Calculated properties

With HSE, we obtain for a magnesium atom occupying a silicon lattice site (Mg_Si) in zircon-type HfSiO4 (chemical potentials referenced to the elemental phases) (remark: not checked against measurements) a formation energy ΔEf with the Fermi level at the center of the bandgap of 3.48 eV, a lowest-formation-energy charge state at midgap of -2 e, a formation energy at the VBM for charge state +2 of 4.57 eV, a formation energy at the VBM for charge state +1 of 5.61 eV and a formation energy at the VBM for charge state -2 of 10.72 eV. Calculations on the titanium-oxygen pair (Ti_Hf–O_i) in baddeleyite-type HfO2 (charge -1, spin 1/2, about C1 symmetry, nucleus: Hf with 7 O at 2.05 to 2.25 Å, 3.16 Å from the atom with the most spin) with r²SCAN on HSE06 geometries (remark: this charge is never the stable one; the isotropic part lacks core polarization) yield a ¹⁷⁷Hf Fermi contact hyperfine interaction of -11.1 MHz and a ¹⁷⁷Hf dipolar HFC A_dip (A∥ = A_iso + 2A_dip) of -0.39 MHz. With BEEF-vdW on rev-vdW-DF2 geometries, we obtain for an ordered monolayer of the phosphonic acid C12H27O3P (R-PO(OH)2 → RPO3H* + H*, R = dodecyl, H* on a surface anion) on bare β-Ga2O3(010) (remark: this kind of calculation missed its lab check; at one density or more, protons moved, so the layer isn't quite the equation's product; at one density or more, includes a rearrangement of the surface) an energetically most favorable coverage on a per-molecule basis (out of 1.46, 2.91 and 4.37) of 1.46 molecules/nm². With DD-PBE0 on HSE06 geometries, we obtain for an iridium atom occupying a zirconium lattice site (Ir_Zr) in monoclinic ZrO2 (charge 0, spin 1/2, about C1 symmetry, nucleus: Zr with 7 O at 2.05 to 2.26 Å, 3.2 Å from the atom with the most spin) (remark: not checked against measurements) a ⁹¹Zr quadrupole coupling constant CQ of -19.6 MHz. Calculations on a gain peak (mostly the Si-O stretch of O bonded to Si and Zr) in the infrared difference spectrum (after less before, reacting groups only, field normal to the surface, 20 cm-1 line width) of the step O-SiMe3* + ZrCp(NMe2)3 → O-Zr(C5H5)(NMe2)2* + SiMe3(NMe2) (earlier: SiMe3(NMe2) binds at O-H and loses NMe2 as HNMe2) on α-cristobalite SiO2(101) surface with 4.9 single silanol groups per nm² (in-plane cell area of 1.6 nm²) with r²SCAN+rVV10 (remark: such values missed their lab check in r2SCAN+rVV10; the product may have lower forms) yield a harmonic vibrational frequency of 1043 1/cm. With rev-vdW-DF2 on r²SCAN+rVV10 geometries, we obtain for the reaction Al-N + H2 → Al-H + H-N of one molecule with one Al-N bond in amorphous Al3O3N (at one 1.85 Å bond picked as typical, with the attacked Al bonded to 2 O and 2 N, and the leaving N to 4 Al at angles of 85°, 107° and 125° to the bond) (remark: barely checked against measurements; a learned potential made the glass; other bonds change too; probably about 0.2 eV too low, to judge by coupled cluster on molecules; the search is unsure in glasses with a metal; includes the molecule's move from another atom, where it may react more easily; the attacked bond doesn't fully break) an E_act with respect to the molecule's most favorable state next to the bond of 1.09 eV. Calculations on solid Cu(C10H12NO)2 (C10H12NO has SMILES CC(C)N=c1cccccc1[O-]) (crystal of discrete molecules, P41212, 4 f.u. per primitive cell) with rev-vdW-DF2 yield an average Cu–O bond length of 1.965 Å, an average Cu–N bond length of 1.928 Å, a shortest N···H contact between neighbouring molecules of 2.61 Å, a shortest C···H contact between neighbouring molecules of 2.75 Å, a smallest intermolecular C–C separation of 3.41 Å and a shortest Cu···C contact between neighbouring molecules of 3.81 Å. Calculations on a mercury atom occupying a silicon lattice site (Hg_Si) in beta-Si3N4 (charge 0, spin 1, about Cs symmetry, nucleus: N with 2 Si at 1.73 Å and 1 Hg at 2.16 Å, with the most spin) with HSE yield a smallest-magnitude principal value of the ¹⁴N hyperfine tensor of -3.92 MHz, a ¹⁴N HFC principal value Aii (second largest in magnitude) of -4.73 MHz, a largest-magnitude principal component of the nitrogen-14 hyperfine interaction of 49.4 MHz and a core polarisation term of the ¹⁴N isotropic HFCC of -18.0 MHz. Calculations on the gallium-nickel pair (Ga_Si–Ni_i) in diamond cubic Si in Fd-3m (lowest-energy configuration for each charge state) with DD-r²SCAN yield a transition level ε(-1/0) measured from the VBM of 0.56 eV, a pressure coefficient of the (0/-1) transition level relative to the valence band maximum of -18 meV/GPa and a pressure coefficient of the (0/-1) transition level relative to the conduction band, as depth below the CBM of 1 meV/GPa. With HSE06 on r²SCAN geometries, we obtain for an O atom (bonded to 2 In and 1 Ga; 2.58 Å from the defect) at an O vacancy holding two H (charge 0; as two H on metals; the missing O was bonded to 3 In and 1 Ga; nearest metals Ga at 2.1 Å, In at 2.2 Å, In at 2.2 Å, In at 2.3 Å and In at 3.6 Å) in In-Ga-O in the amorphous phase (In:Ga at. ratio 3:1) (remark: such values missed their lab check; a learned potential made the glass) a ¹⁷O quadrupolar coupling constant C_Q of 5.11 MHz. With CCSD(T)//ωB97X-D3(BJ), we obtain for the gas-phase dissociative electron attachment e⁻ + MoCpBr2 → MoBr2⁻ + Cp (remark: not checked against measurements) a reaction threshold energy from thermochemistry at 0 K of 1.34 eV. With RPBE//rev-vdW-DF2, we obtain for cleavage of bromine from surface-bound SiH2Br, with SiH2 and Br both staying adsorbed, on Mo5Si3(110) terminated by silicon (remark: not checked against measurements) a reaction energy E_rxn, non-interacting separate adsorbates of -0.12 eV. With TASK, we obtain for O interstitial near the amorphous HfO2/amorphous Al2O3 interface (layer: amorphous Al2O3, distance from interface 1: 5.5 Å, bonded atoms: 1 Al + 1 O (charge +1), 3 Al (charge -2)) (remark: one site in one model; the glass itself may hold the carrier; the same calculation in HSE06 missed its lab check) an ε(+1/0) − E_VBM, a-HfO2 of 0.31 eV. Calculations on a hafnium atom occupying an indium lattice site (Hf_In) in ZnInGaO4 in R3m (ordered host, 1×10²⁰ defects per cm³ in charge state +1, excluding free-carrier scattering) with HSE06 (partly with r²SCAN force constants) + T-matrix and Boltzmann transport (remark: the same calculation in r2SCAN missed its lab check on dopants that give free carriers; the defect's scattering is probably a little low; the real, disordered material conducts heat much less well) yield an average inverse relaxation time for phonon-defect scattering at 0.5 THz (force-constant change ΔK only) of 0.0039 ns⁻¹, an average inverse relaxation time for phonon-defect scattering at 1 THz (force-constant change ΔK only) of 0.058 ns⁻¹, an average inverse relaxation time for phonon-defect scattering at 1.5 THz (force-constant change ΔK only) of 0.40 ns⁻¹ and an average inverse relaxation time for phonon-defect scattering at 2 THz (force-constant change ΔK only) of 12 ns⁻¹. With LAK with a full core hole on r²SCAN geometries, we obtain for an O atom (neighbours Ga at 1.81 Å (which has 4 O), Zn at 1.92 Å (5 O), Zn at 1.94 Å (4 O)) in amorphous In-Ga-Zn oxide (In:Ga:Zn = 1:3:6) (defect-free, quenched sample 6, 1 eV broadening, energy scale calibrated to ZnO's measured peak) (remark: not checked against measurements; a learned potential made the glass) an O K-edge XANES peak height (absolute cross section, peak 1 of 3) of 1.07 Mb, a σ_peak (O K-edge, 2nd of 3 peaks) of 1.01 Mb and an oxygen K-edge X-ray absorption cross section at peak 3 of 3 of 0.44 Mb. With ωB97M-V/C-PCM//B3LYP-D4, we obtain for the aqueous cleavage of the V-O bond of VO(OH)2-OVO(OH)2 (a cluster model of V2O5) by H2O2 (keeping its O-O bond) (3 further explicit waters, etchant at 1 mol/L, a path on which the metal first binds the new group) (remark: this method missed its lab check; the change with temperature is unreliable; the metal has fewer neighbors than in many solids, so may react far more easily than its film; the metal may hold too few waters; ωB97M-V's barriers on metals are below measured ones; forms with a further bridge, which can be much lower, were left out) a common logarithm of the transition-state theory (TST) rate per bond per second in 1 molar etchant at 80 °C of 3.6. With optB88-vdW//rev-vdW-DF2, we obtain for the reaction Cu(iPr-amd)* → Cu(CH3CH(CH2)NC(CH3)NCH(CH3)CH3)* + H* on Al-terminated θ-CuAl2(001) precovered with 1.1 iPr-amd per nm² (1.83 nm² cell, iPr-amd: N,N'-diisopropylacetamidinate) (remark: the same calculation in rev-vdW-DF2 missed its lab check on clean surfaces' barriers) a transition-state energy relative to the adsorbed reactant of 1.67 eV, an apparent activation energy relative to the gas-phase reactant of -3.01 eV and a change in transition-state energy from the clean surface, with both energies relative to the gas of -0.08 eV. With transition-state theory with Eckart tunneling on PW6B95-D3(BJ)//ωB97X-D3(BJ), we obtain for the gas-phase ligand exchange WBr5 + SiCl4 → WBr4Cl + SiBrCl3 (remark: not checked against measurements; strong spin-orbit coupling is left out) a log10(k∞/cm³ molecule⁻¹ s⁻¹) at 100 °C of -26.9, a log10(k∞/cm³ molecule⁻¹ s⁻¹) at 200 °C of -24.5, a log10(k∞/cm³ molecule⁻¹ s⁻¹) at 300 °C of -23.0 and a log10(k∞/cm³ molecule⁻¹ s⁻¹) at 400 °C of -21.9. With HSE06 on r²SCAN geometries, we obtain for an O atom (bonded to 4 In; 3.08 Å from the defect) at an O vacancy holding two H (charge 0; as two H on metals; the missing O was bonded to 1 In and 2 Zn; nearest metals Zn at 1.9 Å, In at 2.1 Å, Zn at 2.1 Å, Zn at 2.8 Å and Zn at 3.0 Å) in non-crystalline In–Ga–Zn oxide with [In]:[Ga]:[Zn] = 5:1:6 (remark: such values missed their lab check; a learned potential made the glass; includes a lasting rearrangement of the glass) a ¹⁷O quadrupolar coupling constant C_Q of -2.10 MHz. With HSE06+D3(BJ)//r²SCAN+rVV10, we obtain for a single Co adatom on bare rutile TiO2(110) (remark: the same calculation in r2SCAN+rVV10 missed its lab check on metal adatoms; the adatom is metastable, as it's lower once it enters or rearranges the surface; the program warned about an electronic state; may depend on the cell and k-mesh; depends on the slab's thickness) an adatom adsorption energy, E_ads = E(slab+atom) − E(slab) − E(atom) of -1.957 eV. With transition-state theory on HSE06-D3(BJ)//r²SCAN+rVV10, we obtain for the etch step *GaF2 + HF(g) → *GaF2-F + H (on 1 As), where F is shared with Ga (HF splitting its H-F bond; once the site has reacted with 2 HF) on adsorbate-free GaAs(110) (simulation cell of 1.35 nm²) (remark: not checked against measurements; a barrierless path may exist; the molecule first splits at other atoms) a log10(k/s⁻¹) at 25 °C, from an intermediate of 3.0, a log10(k/s⁻¹) at 250 °C, from an intermediate of 6.9 and a log10(k/s⁻¹) at 600 °C, from an intermediate of 9.0. Calculations on a bismuth atom occupying a boron lattice site (Bi_B) in c-BN (chemical potentials referenced to the elemental phases) with HSE (remark: not converged with the cell's size; not checked against measurements) yield a formation energy ΔEf with the Fermi level at the center of the bandgap of 17.20 eV, a lowest-formation-energy charge state at midgap of 1 e, a formation energy at the VBM for charge state +1 of 14.30 eV and a formation energy at the VBM for charge state 0 of 18.26 eV. Calculations on an O atom (bonded to 3 In and 1 Zn; 2.96 Å from the defect) at an O vacancy with one H 2.6 Å away (charge -1; as H on metal; the missing O was bonded to 3 In and 1 Zn; the metals nearest to the vacant site are Ga at 1.7 Å, In at 1.7 Å, In at 2.5 Å, In at 2.9 Å and Zn at 3.2 Å) in amorphous In-Ga-Zn oxide (In:Ga:Zn = 4:1:1) with HSE06 on r²SCAN geometries (remark: such values missed their lab check; a learned potential made the glass; metals trap two of the electrons, and in HSE06 such forms are almost never as stable as charge +1) yield a ¹⁷O quadrupolar coupling constant C_Q of 2.26 MHz. With PBE0-D3(BJ) on r²SCAN+rVV10 geometries, we obtain for the reaction Se-Se + HCl → Se-Cl + H-Se of one molecule with one Se-Se bond in amorphous GeSe2 (at one 2.4 Å bond picked for a low transition state, with the attacked Se bonded to 1 Ge and 1 Se, and the leaving Se to 1 Ge and 1 Se at an angle of 94° to the bond) (remark: not checked against measurements; a learned potential made the glass) an energy of the molecular precursor state relative to the gas-phase molecule plus the empty glass of 0.07 eV. With a mean-field microkinetic model on rev-vdW-DF2 (worse than guessing on published processes), we obtain for thermal ALD of NiAl on Al-terminated NiAl(100) from Ni(EtCp)2, then AlH3(N(CH3)3) (doses: 10 Pa for 2 s then 100 Pa for 10 s, with 5 s purges) (remark: this model missed its lab check; the model has no sink for the precursor's carbon, so any that stays limits growth; by-products leave only because the model's crowding weakens their binding; the cycles deposit an excess of the co-reactant's metal, off the film's composition, with solid Al4C3 favoured; the co-reactant alone keeps depositing its own metal) a net Al growth per cycle at 200 °C of 320000 atoms/nm² and a net Ni growth per cycle at 200 °C of 0.18 atoms/nm². Calculations on amorphous Ni50Ta50 with one added Re atom (inserted into the largest voids, then relaxed, average over sites) with RPBE on r²SCAN geometries (remark: not checked against measurements; a learned potential made the glass) yield an E_sol (ref. bulk Re) of 0.50 eV and an E_sol at the TS of the minimum-barrier hop (vs. bulk Re) of 1.78 eV. Calculations on an O vacancy near the interface of amorphous SiO2 on β-Ga2O3(-201) (3.1 Å into the amorphous SiO2 from interface 2, at a site bonded to 2 Si, Fermi level at the VBM of β-Ga2O3, against O2 molecules) with HSE (remark: one site in one model; includes a wider rearrangement of the stack; its rebonding leaves an atom further out short of a bond; not converged with the cell's size; not checked against measurements) yield an E_f (q = +2) of -0.91 eV. With rev-vdW-DF2, we obtain for the band of the rock of CH3 bonded to Si (the 3rd highest in wavenumber of 3 such; one mode per cell) at the reacting site after the step N-H* + SiMe3(NMe2) → N-SiMe3* + HNMe2 on GaN(10-10) passivated with one NH2 group on every outermost Ga and one H atom on every outermost N (in-plane cell area of 1.0 nm²) (remark: the product may have lower forms) a harmonic vibrational frequency of 651 1/cm. With transition-state theory on RPBE with PBEsol's prefactor, we obtain for a single Fe atom adsorbed at the B step edge (triangular microfacet) of Pt(111) (remark: the same calculation in r2SCAN+rVV10 missed its lab check on barriers) a periphery-diffusion hopping rate per path along the foot of the step at 25 °C of 1.2e+07 s⁻¹, a periphery-diffusion hopping rate per path along the foot of the step at 100 °C of 1.4e+08 s⁻¹, a periphery-diffusion hopping rate per path along the foot of the step at 250 °C of 2.2e+09 s⁻¹ and a periphery-diffusion hopping rate per path along the foot of the step at 400 °C of 1e+10 s⁻¹. Calculations on Mg on Al's site next to a vacancy of N in wurtzite AlN in P63mc (charge -1, spin 1/2, about Cs symmetry, nucleus: N with 4 Al at 1.87 to 1.91 Å, 4.87 Å from the atom with the most spin, mean of 2 alike) with r²SCAN on HSE06 geometries yield a ¹⁴N NQCC of -0.09 MHz and an atomic spin population (Voronoi partitioning) of 0.048 electrons. Calculations on 5L MoSe2 with layer sequence AbA–BcB–CaC–BcB–CaC (bottom to top) (registry given bottom first, anions in caps) with HSE06 on r²SCAN+rVV10 geometries (remark: not checked against measurements) yield a computed bandgap of 1.51 eV. With r²SCAN with semicore states, we obtain for an O atom (bonded to 2 Ga and 1 Zn at 1.83 to 1.95 Å) (the 4th highest in coupling of 4 such) in Ga-Zn-O in the amorphous phase (Ga:Zn at. ratio 2:1) (quenched structure 6, no defects) (remark: such values missed their lab check; a learned potential made the glass) a ¹⁷O quadrupolar coupling constant C_Q of 4.63 MHz.